Calculated properties

Within r2SCAN + harmonic transition-state theory, Si dangling-bond defect of the Si_2O≡Si type near the interface of HfSiO$_{4}$ on Si(001) (0.7 Å into the Si from interface 1, the upper (001) face of Si against HfSiO4, total charge +1, reaction: Si-H → bare Si + H in a nearby bond) (remark: one path at one site in one model; only H's modes are counted; no tunnelling; the same calculation in HSE06 missed its lab check) is found to have a kinetic isotope effect on the reverse rate, hydrogen over deuterium (at 125 °C) of 1.9 and a kinetic isotope effect on the reverse rate, hydrogen over deuterium (at 400 °C) of 1.6.
The etch step (*GeH)(*Si)2SiH + HCl(g) → (*Si)2SiHCl + *GeH2 (HCl breaking the Si-Ge dimer bond) on Si$_{0.5}$Ge$_{0.5}$(100)-(2×1):H (one H per dimer atom) (at the Si that starts bonded to H at 1.49, Si at 2.35, Si at 2.36 and Ge at 2.46 Å, whose 2.46 Å bond breaks, 1.22 nm² cell) was studied in r2SCAN+rVV10 (remark: one random arrangement of the alloy), where its zero-point correction to the adsorption energy before reaction equals 0.03 eV and its zero-point correction to the reaction energy (from the separated reactants to the product) equals 0.06 eV.
The zirconium–zirconium complex ($\mathrm{Zr_{Sc}}$–$\mathrm{Zr_{Sc}}$) in cubic scandium sesquioxide (space group Ia-3, cubic) (charge -2, on the Sc site with 6 O at 2.08 to 2.16 Å, atom: O with 2 Sc at 2.01 to 2.15 Å and 2 Zr at 2.04 to 2.14 Å, 2.0 Å from the defect) was studied in r2SCAN ΔSCF (remark: such values missed their lab check), where its core-level O 1s binding-energy shift (relative to the perfect crystal) equals -0.13 eV, its initial-state part of the O 1s shift (relative to the perfect crystal) equals -0.01 eV and its final-state (screening) part of the O 1s shift (relative to the perfect crystal) equals -0.12 eV.
Within rev-vdW-DF2, AlH$_{2}$(pentane-2,4-dionate) adsorbed on Al-terminated NiAl(100) (acac: acetylacetonate) (remark: a bond is so stretched that an adsorbate may be little more than its pieces) is found to have a shortest bond from adsorbate Al to surface Al of 2.79 Å, a shortest bond from adsorbate O to surface Al of 1.83 Å, a shortest bond from adsorbate C to surface Al of 2.14 Å, a shortest bond from adsorbate H to surface Al of 1.66 Å, a longest C-C bond length within the adsorbate of 1.52 Å and a longest Al-O bond length within the adsorbate of 1.94 Å.
Within r2SCAN on HSE06 geometries, the zirconium–germanium complex ($\mathrm{Zr_{Al}}$–$\mathrm{Ge_{Al}}$) in corundum (aluminum(III) oxide) (charge -1, spin 1/2, about C3 symmetry) is found to have a net spin on all the Al atoms of 0.01 electrons, a net spin on all the Ge atoms of 0.41 electrons, a net spin on all the O atoms of 0.39 electrons and a net spin on all the Zr atoms of 0.19 electrons.
The sulfur–hafnium complex ($\mathrm{S_{O}}$–$\mathrm{Hf_{Si}}$) in low quartz (silicon(IV) oxide) (charge +3, spin 1/2, about C1 symmetry, nucleus: S with 1 O at 1.58 Å and 1 Si at 2.34 Å, part of the defect and with the most spin) was studied in HSE06 hybrid DFT, where its net spin on the atom (in its Voronoi cell) equals 0.723 electrons, its net s spin on the atom (in its PAW sphere) equals 0.018 electrons, its net p spin on the atom (in its PAW sphere) equals 0.465 electrons and its net d spin on the atom (in its PAW sphere) equals 0.006 electrons.
Ru(hfac)2(CO)$_{2}$/Al(CH$_{3}$)$_{3}$ thermal ALD of Ru on Ru(0001) (doses: 10 Pa for 2 s then 100 Pa for 10 s, with 5 s purges, hfac: hexafluoroacetylacetonate) was studied in a mean-field microkinetic model on r2SCAN+rVV10//rev-vdW-DF2 (worse than guessing on published processes) (remark: this model missed its lab check; the model has no sink for the precursor's carbon, so any that stays limits growth; no growth of Ru, with solid AlF3 favoured; that may be false, as this functional puts deposition too far uphill), where its net Ru growth per cycle (200 °C) equals 0.00 atoms/nm² and its net Ru growth per cycle (300 °C) equals 0.00 atoms/nm².
Cobalt incorporated on the aluminum sublattice in cubic Ga$_{3}$AlP$_{4}$ (space group P-43m, cubic) (an ordered alloy) was studied in r2SCAN meta-GGA, where its unpaired electrons (charge +1) equals 1, its unpaired electrons (charge 0) equals 2, its unpaired electrons (charge -1) equals 3, its unpaired electrons (charge -2) equals 2, its local moment on the Co atom (charge +1, in its PAW sphere) equals 0.92 μB and its local moment on the Co atom (charge 0, in its PAW sphere) equals 1.62 μB.
Within ωB97M-V with measured sublimation enthalpies and rev-vdW-DF2's formation energy of the solid, the reaction CoH(PF3)4(g) + 2 SiH3N(CH3)2(g) → CoSi2(s) + 2 HN(CH3)2(g) + 4 PF3(g) + 5/2 H2(g) (remark: this method missed its lab check) is found to have a reaction enthalpy at 298 K of -0.23 eV.
An In atom (bonded to 6 O; 3.83 Å from the defect) at interstitial H (charge -1; as a hydroxyl; nearest metals In at 2.7 Å, In at 2.8 Å, In at 2.9 Å, In at 3.2 Å and In at 3.7 Å) in In$_{2}$O$_{3}$ in the amorphous phase was studied in r2SCAN meta-GGA (remark: such values missed their lab check, which had only other elements; a learned potential made the glass; metals trap two of the electrons, and in HSE06 such forms are almost never as stable as charge +1; the sign means little, as η is near 1), where its quadrupole coupling C_Q of ¹¹⁵In equals 239 MHz and its field-gradient asymmetry η equals 0.96.
Within r2SCAN+rVV10, the band of the Si-N stretch of NH2 bonded to Hf and Si (one mode per cell) at the reacting site after the step N-H* + Hf(NEtMe)4 → N-Hf(NEtMe)3* + HNEtMe on β-Si$_{3}$N$_{4}$(0001) surface terminated with 6.0 NH$_{2}$ and 6.0 NH per nm² (1.5 nm² cell) (remark: not checked against measurements; the product may have lower forms) is found to have an infrared intensity (per cell, field normal to the surface) of 49 km/mol.
Within HSE06 hybrid DFT, interstitial-type In defect near the boundary of non-crystalline Al$_{2}$O$_{3}$ on non-crystalline InGaZn$_{4}$O$_{7}$ (4.5 Å into the amorphous Al2O3 from interface 2, bonded to 6 O at charge +3, bonded to 1 Al + 1 O at charge +1) (remark: one site in one model; one charge is only metastable; this method missed its lab check) is found to have a transition level above valence band of amorphous InGaZn4O7 (+3/+2) of 3.66 eV, a transition level below conduction band of amorphous InGaZn4O7 (+3/+2) of -1.19 eV, a transition level above valence band of amorphous Al2O3 (+3/+2) of 3.51 eV, a transition level below conduction band of amorphous Al2O3 (+3/+2) of 1.93 eV, a transition level above valence band of amorphous InGaZn4O7 (+3/+1) of 3.12 eV and a transition level below conduction band of amorphous InGaZn4O7 (+3/+1) of -0.65 eV.
The scandium–nitrogen complex ($\mathrm{Sc_{Hf}}$–$\mathrm{N_{O}}$) in orthorhombic hafnium(IV) oxide (space group Pca2$_{1}$, orthorhombic) (in its lowest form at each charge) was studied in DD-r2SCAN (remark: not checked against measurements), where its relaxation volume (charge +2, Fermi level at the valence band top) equals 3.4 Å³, its relaxation volume (charge +2, Fermi level at the conduction band bottom) equals 7.1 Å³, its slope of the formation energy with tensile biaxial strain in the (001) plane (charge +2, Fermi level at the valence band top) equals -72 meV/% and its slope of the formation energy with tensile strain under uniaxial stress along [100] (charge +2, Fermi level at the valence band top) equals 1 meV/%.
Al,Si-codoped polar orthorhombic (Pca2_1) HfO$_{2}$ with Al on 12.5% and Si on 6.25% of the cation sites and compensating vacancies on 3.12% of the O sites (stress-free, one quasi-random Hf26Al4Si2O62 cell, uniform polarization reversal with the polar and spacer layers swapping roles) was studied in r2SCAN+rVV10 (remark: includes an atom's hop to another site), where its mean travel of the anions relative to the cations equals 0.419 Å and its effective charge of an anion over its travel equals -1.98 e.
the product complex of the gas-phase protolysis Ni(CH2CHCH2)Cp + CH3C(O)OH → Ni(CH3C(O)O)Cp + CH3CHCH2 (singlet) was studied in ωB97M-V//ωB97X-D3(BJ) (remark: not checked against measurements), where its enthalpy at 298 K relative to the separated reactants equals -50.1 kJ/mol.
Within r2SCAN with half a core hole, an O atom (neighbours Ga at 1.84 Å (which has 4 O), In at 2.09 Å (4 O), In at 2.14 Å (5 O); 2.75 Å from the defect) at an O vacancy (charge +2; the missing O was bonded to 2 In and 1 Ga; nearest metals In at 2.1 Å, In at 2.3 Å, Ga at 2.7 Å, Ga at 3.3 Å and Ga at 3.9 Å) in reduced-density amorphous InGaZnO$_{4}$ (ρ = 4.75 g cm⁻³) (remark: such values missed their lab check; a learned potential made the glass) is found to have a shift of the onset of the O K-edge absorption (relative to the same atom without the defect) of -0.60 eV and a shift of the centroid of the O K-edge absorption (relative to the same atom without the defect) of -0.19 eV.
Within r2SCAN+rVV10//rev-vdW-DF2, the reaction HfCl4(g) + 5/2 Si2Cl6(g) + 3/2 H2(g) → HfSi(s) + 4 SiCl4(g) + 3 HCl(g) (remark: this method missed its lab check, putting depositions too far uphill) is found to have an electronic reaction energy of 2.91 eV, a reaction free energy with each gas at 1 bar (200 °C) of 1.81 eV, a reaction free energy with each gas at 1 bar (300 °C) of 1.59 eV and a reaction free energy with each gas at 1 bar (400 °C) of 1.39 eV.
Within rev-vdW-DF2 with spin-orbit coupling, a bilayer of H-MoSTe (S-Mo-Te from the bottom) in AbA BcB stacking (sites lettered from the bottom, anions in capitals) (remark: not checked against measurements; rough, as the gap is nearly or fully closed) is found to have a valence band maximum relative to the vacuum above (at 0.03 of the way from Γ to K) of -3.563 eV, a share of the valence band maximum on layer 1 from the bottom of 97 %, a share of the valence band maximum on layer 2 from the bottom of 3 %, a conduction band minimum relative to the vacuum above (at K) of -3.531 eV, a share of the conduction band minimum on layer 1 from the bottom of 0.00 % and a share of the conduction band minimum on layer 2 from the bottom of 100 %.
The ligand transfer F* + SOCl2 → Cl* + SOFCl, which hands Cl to a top Zr atom (originally bonded to 5 F and 3 O) on fluorinated monoclinic ZrO$_{2}$(-111) surface at a F coverage of 18.0 nm⁻² (1.33 nm² cell) was studied in r2SCAN+rVV10 (remark: other bonds change too; the ligand ends on another atom; the starting site has a lower form; the surface is metastable, as it has a lower form), where its zero-point correction to the reaction energy (from the separated reactants to the separated products) equals 0.01 eV.
Within GGA-PBEsol, Nb_4 cluster on the bare buckled-dimer Si(100) surface in its p(2×2) cell (lowest form found, unreacted with the surface) (remark: the same calculation in r2SCAN+rVV10 missed its lab check; an atom lies within the surface; may include a change of the surface itself; a cluster fell apart in this method; the flat form isn't level) is found to have an energy per atom relative to the bulk metal of 0.61 eV.
Within r2SCAN+rVV10, the band of the bend of CH bonded to two C and Mo (mixed with the bend of CH bonded to two C and two Mo; C-C stretch of CH bonded to two C and Mo; the 4th highest in wavenumber of 6 such; one mode per cell) at the reacting site after the step aniline → NHPh* + H* (aniline dissociates at a bond to H) on bare Mo(110) (1.1 nm² cell) (remark: not checked against measurements; the product may have lower forms) is found to have an infrared intensity (per cell, field normal to the surface) of 0.6 km/mol.
Cl-doped ZnSe (F-43m, 3.4×10²⁰ cm⁻³, 1.56% of Se sites substituted) (periodic array of neutral dopants, at the undoped r2SCAN lattice, no spin-orbit coupling) was studied in TASK on r2SCAN geometries (remark: not checked against measurements), where its dopant scattering potential for electrons (rms matrix element times cell volume, between states 0.48 Å⁻¹ apart and 0.94 eV from the band edge) equals 99 eV Å³.
A Ga atom (with a share of the trapped electrons; neighbours O at 1.91, 1.93 and 1.95 Å; nearest metal Zn at 2.52 Å; 2.56 Å from the defect) at interstitial H (charge -1; as a hydroxyl; nearest metals Zn at 2.4 Å, Ga at 2.6 Å, Zn at 2.6 Å, Ga at 2.7 Å and Zn at 2.8 Å) in amorphous In-Ga-Zn oxide (In:Ga:Zn = 1:1:4) was studied in r2SCAN ΔSCF (remark: not checked against measurements; a learned potential made the glass; the structure isn't a minimum in HSE06; it may ionize in a larger cell; metals trap two of the electrons, and in HSE06 such forms are almost never as stable as charge +1; includes a lasting rearrangement of the glass; without the cell's charged background, about 0.2 eV higher per unit of positive charge), where its core-level Ga 2p binding-energy shift (relative to its element's mean in the defect-free film) equals -0.75 eV.
A surface Ta atom (bonded to H and 10 Ta, and to Si of the adsorbate; 0.1 Å above the adsorbate-free surface's top heavy atom) beside reacted SiH(NMe2)3 (split into C6H18N3Si (on Ta) and H (on Ta)) on clean (110) surface of tantalum (coverage 0.81 per nm²) was studied in r2SCAN on r2SCAN+rVV10 geometries (remark: other products may be lower), where its Bader charge of Ta (ground state) equals 0.27 e and its Bader charge of Ta (with the core hole, counting its charge) equals -0.51 e.